{"compound": "Sc3Zr2Co2", "space_group": "C2/m", "system": "at 8 GPa", "method": "DFT-r2SCAN", "maximum distance from Co to its first-shell neighbors [angstrom]": 2.684, "relative volume change [%]": -7.894}
{"compound": "Sc2TaCo", "space_group": "Imm2", "system": "-1% biaxial strain in the (010) plane", "method": "DFT-r2SCAN", "maximum distance from Co to its first-shell neighbors [angstrom]": 2.867, "(010) out-of-plane strain [%]": 0.495}
{"compound": "Al1 Co6 Sn5", "space_group": "Cmmm, #65", "system": "+3.6% (010) biaxial strain", "method": "DFT-r2SCAN", "maximum distance from Co to its first-shell neighbors [angstrom]": 3.333, "(010) out-of-plane strain [%]": -3.971}
{"compound": "Al1 Co2 Nd2", "space_group": "Immm, #71", "system": "at p = 20 GPa", "method": "DFT-PBEsol", "maximum distance from Co to its first-shell neighbors [angstrom]": 2.781, "relative volume change [%]": -16.07}
{"compound": "Ag1 Co6 Cu1", "space_group": "Pmm2, #25", "system": "at p = 7.5 GPa", "method": "DFT-r2SCAN", "maximum distance from Co to its first-shell neighbors [angstrom]": 2.737, "relative volume change [%]": -3.759}
{"compound": "Co6GaAl5", "space_group": "Cmmm", "system": "-0.5% biaxial strain in the (001) plane", "method": "DFT-r2SCAN", "maximum distance from Co to its first-shell neighbors [angstrom]": 2.453, "(001) out-of-plane strain [%]": 0.412}
{"compound": "Co3 Fe3 Ni5 Pd1", "space_group": "Pmm2, #25", "system": "at p = 16 GPa", "method": "DFT-PBEsol", "maximum distance from Co to its first-shell neighbors [angstrom]": 2.518, "relative volume change [%]": -5.996}
{"compound": "Ta3VCo2", "space_group": "Fmm2", "system": "+0.5% uniaxial strain along [001]", "method": "DFT-r2SCAN", "maximum distance from Co to its first-shell neighbors [angstrom]": 2.577, "avg. transverse strain ε_T [%]": -0.197}
{"compound": "Co3 Ir1", "space_group": "Imm2, #44", "system": "+1.6% (001) biaxial strain", "method": "DFT-PBEsol", "maximum distance from Co to its first-shell neighbors [angstrom]": 2.614, "(001) out-of-plane strain [%]": -1.118}
{"compound": "Co5 Cu1", "space_group": "P2/m, #10", "system": "+1.5% (010) biaxial strain", "method": "DFT-PBEsol", "maximum distance from Co to its first-shell neighbors [angstrom]": 2.521, "(010) out-of-plane strain [%]": -1.006}
{"compound": "Co1 Ge1 Si1", "space_group": "Pnma, #62", "system": "-1% strain applied along the [010] axis", "method": "DFT-r2SCAN", "maximum distance from Co to its first-shell neighbors [angstrom]": 2.545, "avg. transverse strain ε_T [%]": 0.334}
{"compound": "Co1 V5", "space_group": "Cmmm, #65", "method": "DFT-r2SCAN", "maximum distance from Co to its first-shell neighbors [angstrom]": 2.547}
{"compound": "Co5 Ti3", "space_group": "Cmmm, #65", "system": "+0.5% strain applied along the [001] axis", "method": "DFT-PBEsol", "maximum distance from Co to its first-shell neighbors [angstrom]": 2.780, "avg. transverse strain ε_T [%]": -0.171}
{"compound": "Al4 Co1 Cu4 Ni1", "space_group": "Cm, #8", "system": "+1% strain applied along the [001] axis", "method": "DFT-r2SCAN", "maximum distance from Co to its first-shell neighbors [angstrom]": 2.740, "avg. transverse strain ε_T [%]": -0.278}
{"compound": "Co3 Mn2 Pt3 Re1 V3", "space_group": "P-1, #2", "method": "DFT-PBEsol", "remark": "doubtful", "maximum distance from Co to its first-shell neighbors [angstrom]": 2.630}
{"compound": "Co1 Cu3 Ni1", "space_group": "Imm2, #44", "system": "at p = 10 GPa", "method": "DFT-PBEsol", "maximum distance from Co to its first-shell neighbors [angstrom]": 2.475, "relative volume change [%]": -4.626}